DFT results

Compound  Symmetry  Case  Theory  Remark  Result
Ti2CoAl  Cm, monoclinic  substitutional Ta on the Ti site (3-fold site), 1-in-18 replacement  MS-PBEl  -  average DOS within approximately ±0.4 eV of the Fermi level 0.867 states/eV per atom; spin polarization ratio near the Fermi energy -11.33 %; net magnetic moment of the simulation cell (spin only) 6.574 μ_B; largest local magnetic moment (spin contribution) 0.920 μ_B
TiPd2  I4/mmm, tetragonal  substitutional vanadium on the Pd site, 1-in-18 replacement  PBEsol  -  average DOS within approximately ±0.4 eV of the Fermi level 0.704 states/eV per atom; spin polarization ratio near the Fermi energy 7.60 %; net magnetic moment of the simulation cell (spin only) 2.588 μ_B; largest local magnetic moment (spin contribution) 1.883 μ_B
YAl2In3Te6  C2/m, monoclinic  -  optB86b-vdW  -  average DOS within approximately ±0.4 eV of the Fermi level 0.240 states/eV per atom
MoCoPt14  P4/mmm, tetragonal  neutral vacancy on the Pt sublattice (site 4 of 5), 32-atom host supercell  PBEsol  -  average DOS within approximately ±0.4 eV of the Fermi level 1.179 states/eV per atom; spin polarization ratio near the Fermi energy -9.64 %; net magnetic moment of the simulation cell (spin only) 6.053 μ_B; largest local magnetic moment (spin contribution) 2.046 μ_B
Au2CuSn4  C2/m  -  PBEsol  -  average DOS within approximately ±0.4 eV of the Fermi level 0.365 states/eV per atom
BaAgAlGe2  I-4m2, tetragonal  -  r2SCAN  -  average DOS within approximately ±0.4 eV of the Fermi level 0.296 states/eV per atom
InGaS2  I4/mcm, tetragonal  neutral vacancy on the Ga sublattice, 32-atom host supercell  r²SCAN-L  -  average DOS within approximately ±0.4 eV of the Fermi level 0.340 states/eV per atom
CaLaRh2  P4/mmm, tetragonal  -  HSE06  -  average DOS within approximately ±0.4 eV of the Fermi level 0.315 states/eV per atom
Pt3Pd2Zn4  P-3m1, trigonal  -  HSE03  -  average DOS within approximately ±0.4 eV of the Fermi level 0.244 states/eV per atom
BaSr2Ca4  P3m1  -  r2SCAN  -  average DOS within approximately ±0.4 eV of the Fermi level 1.286 states/eV per atom
V5Mn6Al  Immm  neutral V vacancy (site 1 of 3), 24-atom cell  r²SCAN+rVV10  doubtful  average DOS within approximately ±0.4 eV of the Fermi level 0.544 states/eV per atom; spin polarization ratio near the Fermi energy -1.78 %; net magnetic moment of the simulation cell (spin only) 11.17 μ_B; largest local magnetic moment (spin contribution) 2.957 μ_B
Ru5PtAg4Cu4  P-1, triclinic  -  r2SCAN  -  average DOS within approximately ±0.4 eV of the Fermi level 0.843 states/eV per atom; Hill shear modulus 68.87 GPa; Young's modulus (Voigt–Reuss–Hill average) 182.3 GPa; highest Γ-point phonon frequency of the simulation cell 266.3 cm-1; alloy formation enthalpy from the C2/m parent compounds Pt3Ag2Cu2 and Ru3Ag2Cu2 12.27 meV atom⁻¹; Hill-averaged Poisson ratio 0.324
TiNi2Si3  I4/mmm, tetragonal  -  optPBE-vdW  -  average DOS within approximately ±0.4 eV of the Fermi level 0.459 states/eV per atom
Hf6C5  R-3m  neutral C vacancy (5-fold site), 33-atom cell  r2SCAN  -  average DOS within approximately ±0.4 eV of the Fermi level 0.329 states/eV per atom
Pd2Au5Ag  Pbam  Cd substituting for Au (site 1 of 3), 1 in 20  r²SCAN+SOC  -  average DOS within approximately ±0.4 eV of the Fermi level 0.310 states/eV per atom
MgTi2O4  Cmcm, orthorhombic  -  AM05+U  -  average DOS within approximately ±0.4 eV of the Fermi level 0.418 states/eV per atom